First-principles data

reaction Pt(CH3)3(Cp)* + H* → Pt(CH3)2(Cp)* + CH4* on Si-terminated PtSi(011) (axes b < a < c) precovered with 2.5 H per nm², surface cell area 1.58 nm² | harmonic transition-state theory on r2SCAN+rVV10//rev-vdW-DF2 (remark: the same calculation in rev-vdW-DF2 missed its lab check on clean surfaces' barriers; may be too fast, as any rise to the separated fragments isn't counted) | base-10 logarithm of the per-site forward rate constant in s⁻¹ at 200 °C and unit coverages: 0.9 | base-10 logarithm of the per-site forward rate constant in s⁻¹ at 300 °C and unit coverages: 2.9 | base-10 logarithm of the per-site forward rate constant in s⁻¹ at 400 °C and unit coverages: 4.3
the reaction H2* → 2 H* on Mo(321) precovered with 10.8 O per nm², 1.11 nm² cell | harmonic transition-state theory on optB88-vdW//rev-vdW-DF2 (remark: the same calculation in rev-vdW-DF2 missed its lab check on clean surfaces' barriers) | log10(k_1/s⁻¹), forward step, T = 200 °C: 10.7 | log10(k_1/s⁻¹), forward step, T = 300 °C: 11.1 | log10(k_1/s⁻¹), forward step, T = 400 °C: 11.3 | log10 of the reactive sticking probability at 300 °C, assuming no blocking by the layer: -0.2
reaction Rh(EtCp)(cod)* → Rh(EtCp)* + cod* on Rh(111) precovered with 10.2 H per nm², 1.57 nm² cell, cod: 1,5-cyclooctadiene | harmonic transition-state theory on rev-vdW-DF2 (remark: this method missed its lab check on clean surfaces' barriers; DFT didn't follow the whole path; may be too fast, as any rise to the separated fragments isn't counted) | log10(k_1/s⁻¹), forward step, T = 200 °C: -1.1 | log10(k_1/s⁻¹), forward step, T = 300 °C: 1.4 | log10(k_1/s⁻¹), forward step, T = 400 °C: 3.2
the reaction H2O* + I* → HI* + OH* on Mo/Si-terminated tetragonal MoSi2(110) | harmonic transition-state theory on rev-vdW-DF2 (remark: this method missed its lab check on barriers) | base-10 logarithm of the per-site forward rate constant in s⁻¹ at 200 °C and unit coverages: 3.5 | base-10 logarithm of the per-site forward rate constant in s⁻¹ at 300 °C and unit coverages: 4.9 | base-10 logarithm of the per-site forward rate constant in s⁻¹ at 400 °C and unit coverages: 5.8 | log10(k_rev/s⁻¹) at 300 °C, per site at unit coverages: 11.8
dissociation step H2(a) → 2 H(a) over Ir(111) with an adlayer of 7.8 CO per nm², surface cell area 1.03 nm² | harmonic transition-state theory on optB88-vdW//rev-vdW-DF2 (remark: the same calculation in rev-vdW-DF2 missed its lab check on clean surfaces' barriers; DFT didn't follow the whole path) | log10(k_1/s⁻¹), forward step, T = 200 °C: 8.9 | log10(k_1/s⁻¹), forward step, T = 300 °C: 9.3 | log10(k_1/s⁻¹), forward step, T = 400 °C: 9.5 | log10(k_rev/s⁻¹) at 300 °C, per site at unit coverages: 7.1 | log10 of the reactive sticking probability at 300 °C, assuming no blocking by the layer: -2.5
reaction Ti(C6H6)2* → Ti(cyclo[CCHCHCHCHCH])(C6H6)* + H* on Si-terminated C54-TiSi2(111) precovered with 8.8 Cl per nm², surface cell area 1.82 nm² | harmonic transition-state theory on r2SCAN+rVV10//rev-vdW-DF2 (remark: the same calculation in rev-vdW-DF2 missed its lab check on clean surfaces' barriers; the surface itself rearranges; an adsorbed state may be short-lived; the layer has a lower arrangement that the search missed; the barrier may be far too high, as the path may not begin at the reactant's lowest pose; the layer rearranges into a higher form than its reference, and a lower one may exist; may include a further rebuilding of the surface; only an estimate, as no saddle converged; may be too fast, as any rise to the separated fragments isn't counted) | log10(k_1/s⁻¹), forward step, T = 200 °C: 4.8 | log10(k_1/s⁻¹), forward step, T = 300 °C: 6.1 | log10(k_1/s⁻¹), forward step, T = 400 °C: 7.1
bond scission of adsorbed CH3C(CH2)CH3 that gives CH3C(CH)CH3* and H* on nickel (111) | harmonic transition-state theory on rev-vdW-DF2 (remark: this method missed its lab check on barriers) | log10(k_1/s⁻¹), forward step, T = 200 °C: 8.3 | log10(k_1/s⁻¹), forward step, T = 300 °C: 9.1 | log10(k_1/s⁻¹), forward step, T = 400 °C: 9.8 | log10(k_rev/s⁻¹) at 300 °C, per site at unit coverages: 8.1 | log10 of the reactive sticking coefficient at 300 °C: 0.0
the reaction CH3CH(CH3)OH* → CH3CH(CH2)OH* + H* on Ru(0001) precovered with 1.9 (MeCp) per nm², 1.59 nm² cell | harmonic transition-state theory on optB88-vdW//rev-vdW-DF2 (remark: the same calculation in rev-vdW-DF2 missed its lab check on clean surfaces' barriers; may be too fast, as any rise to the separated fragments isn't counted) | log10(k_1/s⁻¹), forward step, T = 200 °C: 4.4 | log10(k_1/s⁻¹), forward step, T = 300 °C: 5.8 | log10(k_1/s⁻¹), forward step, T = 400 °C: 6.7
reaction CH3Br* → CH3* + Br* on Si-terminated ZrSi2(021) (axes c < a < b) | harmonic transition-state theory on r2SCAN+rVV10//rev-vdW-DF2 (remark: the same calculation in rev-vdW-DF2 missed its lab check on barriers) | log10(k_1/s⁻¹), forward step, T = 200 °C: 4.7 | log10(k_1/s⁻¹), forward step, T = 300 °C: 6.2 | log10(k_1/s⁻¹), forward step, T = 400 °C: 7.2 | log10(k_rev/s⁻¹) at 300 °C, per site at unit coverages: -16.2 | log10 of the reactive sticking coefficient at 300 °C: -4.3
Al(CH2CHCH2)I_ads → Al(CH2CHCH2)_ads + I_ads on aluminum-terminated Ni2Al3(10-11) | harmonic transition-state theory on r2SCAN+rVV10//rev-vdW-DF2 (remark: the same calculation in rev-vdW-DF2 missed its lab check on barriers) | log10(k_1/s⁻¹), forward step, T = 200 °C: 10.7 | log10(k_1/s⁻¹), forward step, T = 300 °C: 10.9 | log10(k_1/s⁻¹), forward step, T = 400 °C: 11.1 | log10(k_rev/s⁻¹) at 300 °C, per site at unit coverages: 10.7
Mo(NH3)P(PF3)3_ads → Mo(NH3)P(PF3)2_ads + PF3_ads on Mo2N(001) (β phase, Mo/N surface termination) | harmonic transition-state theory on optB88-vdW//rev-vdW-DF2 (remark: the same calculation in rev-vdW-DF2 missed its lab check on barriers) | log10(k_1/s⁻¹), forward step, T = 200 °C: 4.7 | log10(k_1/s⁻¹), forward step, T = 300 °C: 6.4 | log10(k_1/s⁻¹), forward step, T = 400 °C: 7.6 | log10(k_rev/s⁻¹) at 300 °C, per site at unit coverages: -2.9
reaction Ta((CH3)3CN)(HN(CH3)2)(NH)* → Ta((CH3)3CN)(NH)* + HN(CH3)2* on N-terminated ε-TaN(10-11) | harmonic transition-state theory on rev-vdW-DF2 (remark: this method missed its lab check on barriers; the saddle is mainly another motion than the bond's breaking) | log10(k_1/s⁻¹), forward step, T = 200 °C: -1.1 | log10(k_1/s⁻¹), forward step, T = 300 °C: 1.5 | log10(k_1/s⁻¹), forward step, T = 400 °C: 3.3 | log10(k_rev/s⁻¹) at 300 °C, per site at unit coverages: 1.8
the reaction Ni(tmeda)Cl2* → Ni(CH3N(CH3)CH2CHN(CH3)CH3)Cl2* + H* on Al/Ni-terminated NiAl(110) precovered with 3.0 CH3CH(CH2)CH3 per nm², 1.64 nm² cell, tmeda: tetramethylethylenediamine | harmonic transition-state theory on optB88-vdW//rev-vdW-DF2 (remark: the same calculation in rev-vdW-DF2 missed its lab check on clean surfaces' barriers; the layer rearranges into a higher form than its reference, and a lower one may exist; may be too fast, as any rise to the separated fragments isn't counted) | log10(k_1/s⁻¹), forward step, T = 200 °C: -13.5 | log10(k_1/s⁻¹), forward step, T = 300 °C: -9.0 | log10(k_1/s⁻¹), forward step, T = 400 °C: -5.8 | log10 of the reactive sticking probability at 300 °C, assuming no blocking by the layer: -12.2
reaction Hf(MeCp)2(NH)* → Hf(MeCp)2N* + H* on Hf/N-terminated HfN(100) | harmonic transition-state theory on r2SCAN+rVV10//rev-vdW-DF2 (remark: the same calculation in rev-vdW-DF2 missed its lab check on barriers; an adsorbate's ring lies on the surface, and has nearly left its metal) | log10(k_1/s⁻¹), forward step, T = 200 °C: -4.7 | log10(k_1/s⁻¹), forward step, T = 300 °C: -1.6 | log10(k_1/s⁻¹), forward step, T = 400 °C: 0.6 | log10(k_rev/s⁻¹) at 300 °C, per site at unit coverages: -2.6
reaction Sc(Me-amd)3* → Sc(Me-amd)2* + Me-amd* on Al/Sc-terminated Al3Sc(111) precovered with 6.9 CH3 per nm², 2.03 nm² cell, Me-amd: N,N'-dimethylacetamidinate | harmonic transition-state theory on optB88-vdW//rev-vdW-DF2 (remark: the same calculation in rev-vdW-DF2 missed its lab check on clean surfaces' barriers; the layer rearranges into a higher form than its reference, and a lower one may exist; no saddle, and the path may rise further; may be too fast, as any rise to the separated fragments isn't counted) | log10(k_1/s⁻¹), forward step, T = 200 °C: -6.3 | log10(k_1/s⁻¹), forward step, T = 300 °C: -3.8 | log10(k_1/s⁻¹), forward step, T = 400 °C: -2.1 | log10 of the reactive sticking probability at 300 °C, assuming no blocking by the layer: -13.2
the reaction COH* → CO* + H* on Si-terminated HfSi(210) (axes b < c < a) | harmonic transition-state theory on RPBE//rev-vdW-DF2 | log10(k_1/s⁻¹), forward step, T = 200 °C: 8.3 | log10(k_1/s⁻¹), forward step, T = 300 °C: 9.1 | log10(k_1/s⁻¹), forward step, T = 400 °C: 9.8 | log10(k_rev/s⁻¹) at 300 °C, per site at unit coverages: 1.3
CHNC(CH3)NC* dissociation into CH3C(N)NC* and CH* on the Al/Ru-terminated RuAl(110) surface | harmonic transition-state theory on r2SCAN+rVV10//rev-vdW-DF2 (remark: the same calculation in rev-vdW-DF2 missed its lab check on barriers; the slab's lower magnetic state isn't used) | log10(k_1/s⁻¹), forward step, T = 200 °C: 1.5 | log10(k_1/s⁻¹), forward step, T = 300 °C: 3.5 | log10(k_1/s⁻¹), forward step, T = 400 °C: 5.0 | log10(k_rev/s⁻¹) at 300 °C, per site at unit coverages: -0.7
dissociation of adsorbed CH3C(CH2)NCH2 into adsorbed CH3C(CH2)NCH and H on Ni/Si-terminated NiSi(010) (b < a < c setting) | harmonic transition-state theory on optB88-vdW//rev-vdW-DF2 (remark: the same calculation in rev-vdW-DF2 missed its lab check on barriers) | log10(k_1/s⁻¹), forward step, T = 200 °C: -2.0 | log10(k_1/s⁻¹), forward step, T = 300 °C: 0.6 | log10(k_1/s⁻¹), forward step, T = 400 °C: 2.5 | log10(k_rev/s⁻¹) at 300 °C, per site at unit coverages: 5.0 | log10 of the reactive sticking coefficient at 300 °C: 0.0
the reaction CH3NC(CH3)(O)O* → CH3NC(CH3)O* + O* on Cu(111) | harmonic transition-state theory on r2SCAN+rVV10//rev-vdW-DF2 (remark: the same calculation in rev-vdW-DF2 missed its lab check on barriers) | log10(k_1/s⁻¹), forward step, T = 200 °C: 10.9 | log10(k_1/s⁻¹), forward step, T = 300 °C: 11.2 | log10(k_1/s⁻¹), forward step, T = 400 °C: 11.5 | log10(k_rev/s⁻¹) at 300 °C, per site at unit coverages: 0.1
SiH3Cl* → SiH3* + Cl* on Co/Si-terminated CoSi(100) with 2.6 acac per nm², 1.56 nm² cell, acac: acetylacetonate | harmonic transition-state theory on r2SCAN+rVV10//rev-vdW-DF2 (remark: the same calculation in rev-vdW-DF2 missed its lab check on clean surfaces' barriers; the barrier may be too high, as the path starts above the reactants' lowest state; the slab's lower magnetic state isn't used) | log10(k_1/s⁻¹), forward step, T = 200 °C: 5.2 | log10(k_1/s⁻¹), forward step, T = 300 °C: 6.5 | log10(k_1/s⁻¹), forward step, T = 400 °C: 7.4 | log10(k_rev/s⁻¹) at 300 °C, per site at unit coverages: 6.2 | log10 of the reactive sticking probability at 300 °C, assuming no blocking by the layer: -4.3
the reaction AlH3(N(CH3)3)* → AlH2(N(CH3)3)* + H* on Al-terminated Al3Ti(110) precovered with 3.6 N(CH3)2 per nm², 1.4 nm² cell | harmonic transition-state theory on rev-vdW-DF2 (remark: this method missed its lab check on clean surfaces' barriers; an adsorbed state may be short-lived; it may split as it lands; the layer rearranges into a higher form than its reference, and a lower one may exist; may be too fast, as any rise to the separated fragments isn't counted) | log10(k_1/s⁻¹), forward step, T = 200 °C: 8.0 | log10(k_1/s⁻¹), forward step, T = 300 °C: 8.6 | log10(k_1/s⁻¹), forward step, T = 400 °C: 9.0
reaction Cu(CF2C(O)CHC(CF3)O)(hfac)* → Cu(CF2C(O)CHC(CF3)O)* + hfac* on Al/Cu-terminated η2-CuAl(001) (axes b < c < a), hfac: hexafluoroacetylacetonate | harmonic transition-state theory on RPBE//rev-vdW-DF2 (remark: only an estimate, as no saddle converged; further bonds break past the saddle) | log10(k_1/s⁻¹), forward step, T = 200 °C: 13.0 | log10(k_1/s⁻¹), forward step, T = 300 °C: 13.1 | log10(k_1/s⁻¹), forward step, T = 400 °C: 13.1 | log10(k_rev/s⁻¹) at 300 °C, per site at unit coverages: 8.7
step NH2* + O* -> NH* + OH* over Al-terminated D0₂₃ ZrAl3(110) | harmonic transition-state theory on optB88-vdW//rev-vdW-DF2 (remark: the same calculation in rev-vdW-DF2 missed its lab check on barriers) | base-10 logarithm of the per-site forward rate constant in s⁻¹ at 200 °C and unit coverages: -0.1 | base-10 logarithm of the per-site forward rate constant in s⁻¹ at 300 °C and unit coverages: 2.2 | base-10 logarithm of the per-site forward rate constant in s⁻¹ at 400 °C and unit coverages: 3.8 | log10(k_rev/s⁻¹) at 300 °C, per site at unit coverages: 7.6
surface reaction AlI2* + CuCl* → AlClI2* + Cu* on an Al/Cu-terminated θ-CuAl2(101) slab | harmonic transition-state theory on r2SCAN+rVV10//rev-vdW-DF2 (remark: the same calculation in rev-vdW-DF2 missed its lab check on barriers; the saddle is only one stage's, and another may be higher; DFT didn't follow the whole path) | base-10 logarithm of the per-site forward rate constant in s⁻¹ at 200 °C and unit coverages: 11.9 | base-10 logarithm of the per-site forward rate constant in s⁻¹ at 300 °C and unit coverages: 12.0 | base-10 logarithm of the per-site forward rate constant in s⁻¹ at 400 °C and unit coverages: 12.1 | log10(k_rev/s⁻¹) at 300 °C, per site at unit coverages: 9.5
SiH3CH3(a) → SiH2CH3(a) + H(a) on Si-terminated t-WSi2(112) predosed to a coverage of 16.9 F atoms/nm², surface cell area 1.24 nm² | harmonic transition-state theory on optB88-vdW//rev-vdW-DF2 (remark: the same calculation in rev-vdW-DF2 missed its lab check on clean surfaces' barriers; the surface itself rearranges; the layer rearranges into a lower form than its reference; the layer has a lower arrangement that the search missed; counts from the reactant's rearranged layer; the top may be too high, as its layer is in a higher form than the reactant's; may include a further rebuilding of the surface) | log10(k_1/s⁻¹), forward step, T = 200 °C: -8.1 | log10(k_1/s⁻¹), forward step, T = 300 °C: -4.7 | log10(k_1/s⁻¹), forward step, T = 400 °C: -2.4
reaction Ti(CH3CH(CH3)O)2* → Ti(CH3CH(CH3)O)(CH3C(CH3)O)* + H* on Si/Ti-terminated Ti5Si3(0001) | harmonic transition-state theory on optB88-vdW//rev-vdW-DF2 (remark: the same calculation in rev-vdW-DF2 missed its lab check on barriers; the program warned about an electronic state) | log10(k_1/s⁻¹), forward step, T = 200 °C: 10.1 | log10(k_1/s⁻¹), forward step, T = 300 °C: 10.5 | log10(k_1/s⁻¹), forward step, T = 400 °C: 10.9 | log10(k_rev/s⁻¹) at 300 °C, per site at unit coverages: 0.8
SiH3Cl* → SiH2Cl* + H* on Si-terminated IrSi(011) (b < a < c) with 19.1 Ir nm⁻² preadsorbed, surface cell area 1.57 nm² | harmonic transition-state theory on r2SCAN+rVV10//rev-vdW-DF2 (remark: the same calculation in rev-vdW-DF2 missed its lab check on clean surfaces' barriers; it may split as it lands; the saddle is mainly another motion than the bond's breaking) | log10(k_1/s⁻¹), forward step, T = 200 °C: 10.9 | log10(k_1/s⁻¹), forward step, T = 300 °C: 11.1 | log10(k_1/s⁻¹), forward step, T = 400 °C: 11.2
SiH3CH3* → SiH2CH3* + H* over Si-terminated TaSi2(10-12) in the presence of 7.9 CH3 per nm², surface cell area 1.53 nm² | harmonic transition-state theory on r2SCAN+rVV10//rev-vdW-DF2 (remark: the same calculation in rev-vdW-DF2 missed its lab check on clean surfaces' barriers; the surface itself rearranges; the layer rearranges into a lower form than its reference; an adsorbed state may be short-lived; the layer has a lower arrangement that the search missed; counts from the reactant's rearranged layer; the top may be too high, as its layer is in a higher form than the reactant's; only an estimate, as no saddle converged) | log10(k_1/s⁻¹), forward step, T = 200 °C: 10.6 | log10(k_1/s⁻¹), forward step, T = 300 °C: 11.0 | log10(k_1/s⁻¹), forward step, T = 400 °C: 11.2
surface reaction CH2C(O)CHC(CH2)O* + O* ⟶ CH2C(O)CHC(CH)O* + OH* on the Pt(111) slab | harmonic transition-state theory on optB88-vdW//rev-vdW-DF2 (remark: the same calculation in rev-vdW-DF2 missed its lab check on barriers) | base-10 logarithm of the per-site forward rate constant in s⁻¹ at 200 °C and unit coverages: -3.2 | base-10 logarithm of the per-site forward rate constant in s⁻¹ at 300 °C and unit coverages: -0.4 | base-10 logarithm of the per-site forward rate constant in s⁻¹ at 400 °C and unit coverages: 1.6 | log10(k_rev/s⁻¹) at 300 °C, per site at unit coverages: 0.5
the reaction SiH3Cl* → SiH2Cl* + H* on Ru/Si-terminated CsCl-type RuSi(110) precovered with 13.4 O per nm², 0.97 nm² cell | harmonic transition-state theory on r2SCAN+rVV10//rev-vdW-DF2 (remark: the same calculation in rev-vdW-DF2 missed its lab check on clean surfaces' barriers; the surface itself rearranges; the layer rearranges into a lower form than its reference; it may split as it lands; the layer has a lower arrangement that the search missed; counts from the reactant's rearranged layer; may include a further rebuilding of the surface; may be too fast, as any rise to the separated fragments isn't counted) | log10(k_1/s⁻¹), forward step, T = 200 °C: -5.2 | log10(k_1/s⁻¹), forward step, T = 300 °C: -2.3 | log10(k_1/s⁻¹), forward step, T = 400 °C: -0.3
dissociation of adsorbed SiH3CH3 into adsorbed CH3 and SiH3 on Si-terminated NbSi2(10-12) with 9.1 preadsorbed Cl atoms per nm², surface cell area 1.53 nm² | harmonic transition-state theory on optB88-vdW//rev-vdW-DF2 (remark: the same calculation in rev-vdW-DF2 missed its lab check on clean surfaces' barriers; the surface itself rearranges; an adsorbed state may be short-lived; the layer has a lower arrangement that the search missed; the layer rearranges into a lower form than its reference; the search may have missed a lower arrangement of the layer; may include a further rebuilding of the surface; only an estimate, as no saddle converged) | log10(k_1/s⁻¹), forward step, T = 200 °C: -7.7 | log10(k_1/s⁻¹), forward step, T = 300 °C: -4.7 | log10(k_1/s⁻¹), forward step, T = 400 °C: -2.6
SiH3N(CH3)2* → SiH2N(CH3)2* + H* over Si-terminated CoSi2(111) in the presence of 1.8 PF3 per nm², surface cell area 1.12 nm² | harmonic transition-state theory on RPBE//rev-vdW-DF2 (remark: may be too fast, as any rise to the separated fragments isn't counted; the reactant is unbound in this method, so this means little) | log10(k_1/s⁻¹), forward step, T = 200 °C: 7.8 | log10(k_1/s⁻¹), forward step, T = 300 °C: 8.6 | log10(k_1/s⁻¹), forward step, T = 400 °C: 9.2